Ca2TeI2 (R-3m) / r²SCAN+rVV10 / CBM effective mass: 0.67 m_e